Calculated properties

When polar orthorhombic (Pca21) HfO2 with Ce on 9.38% of the cation sites (stress-free, one quasi-random Hf29Ce3O64 cell, uniform polarization reversal through the tetragonal structure) is calculated with DFT-LDA (remark: not checked against measurements), the ferroelectric switching energy barrier is 54.0 meV per formula unit, the energy of the switched state relative to the initial state, with the dopant sites unchanged is 3.4 meV per formula unit and the half the switched polarization along c is 52.4 μC/cm2.
We ran optB88-vdW//r²SCAN+rVV10 on the reaction HfCp(NMe2)3 → C11H22HfN3* + H* (by C-H scission; HfCp(NMe2)3 = (cyclopentadienyl)tris(dimethylamido)hafnium) at a full inhibitor layer of (dimethylamino)trimethylsilane (bound by SiMe3(NMe2) → SiC5H14N* + ½ H2; 2.0 per nm²), less one molecule per cell, on clean W(110) surface (1.48 nm² cell) (remark: not checked against measurements) and found that its reaction energy with the products still adsorbed, referenced to the separated reactants is -2.23 eV.
When the band of the rock of NH2 bonded to two Hf (4 modes per cell) on aminated monoclinic HfO2(001), with 3.8 bridging NH2 and 3.8 bridging OH per nm² (1.1 nm² cell) is calculated with r²SCAN+rVV10 (remark: such values missed their lab check in r2SCAN+rVV10), the ω$_{harm}$ (intensity-weighted mean) is 584 cm^-1 and the harmonic vibrational frequency upon H-to-D isotopic substitution is 468 cm^-1.
We ran rev-vdW-DF2 on an adlayer of CH3 on Mo/Si-terminated tetragonal MoSi2(110) (1.25 nm² cell) (remark: lies above a mixture of thinner and denser layers in rev-vdW-DF2) and found that its work function Φ at 3.2 nm⁻² is 4.96 eV and its Δq$_{Bader}$ per adsorbate (mean, negative for electron gain) at 3.2 nm⁻² is -0.38 e.
We ran DFT (r2SCAN) on the Se vacancy at the coherent twin boundary on (111) in ZnSe (F-43m) (a rotation twin, charge 0) (remark: not checked against measurements) and found that its ΔE$_{seg}$ (site adjacent to the fault plane, nearest position, negative = segregation favored) is -0.005 eV and its minimum segregation energy among sites near the fault, negative if attractive is -0.007 eV.
When atomic F adsorbed on Si(110), with one H on each top Si atom (coverage 0.80 per nm²) is calculated with rev-vdW-DF2//r²SCAN+rVV10 (remark: not checked against measurements; a bond of the surface opens), the adsorption energy, defined as E(adsorbate/surface) − E(surface) − E(free adsorbate) is -3.57 eV and the adsorption energy with respect to 1/2 F$_{2}$(g) is -2.40 eV.
When surface decomposition of SiHCl$_{3}$* to SiHCl$_{2}$* + Cl* on the Si termination of TiSi$_{2}$(111) in the C54 phase is calculated with harmonic transition-state theory on optB88-vdW//rev-vdW-DF2 (remark: the same calculation in rev-vdW-DF2 missed its lab check on barriers; a lower path, on which other bonds change too, may exist), the log10(k$_{rev}$/s⁻¹) at 300 °C, per site at unit coverages is 2.4 and the log₁₀ of the surface reaction probability per collision from the gas phase at 300 °C is -6.1.
We ran RPBE//r²SCAN+rVV10 on the reaction Zr(NMe2)2* + F* + HNMe2(g) → Zr(NMe2)3* + HF(g) at a top Zr atom (originally bonded to already come out onto the surface, 6.4 Å from its site, and has 6 F) on ZrO$_{2}$($\bar{1}$11) (monoclinic, fluorinated surface, 18.0 F/nm²) (in a rebuilt form of the surface, 1.33 nm² cell) (remark: not checked against measurements; includes a rearrangement of the surface; the surface has many rebuilt forms, and lower ones may exist; the surface is metastable, as it has a lower form) and found that its reaction energy of ligand uptake is 1.13 eV.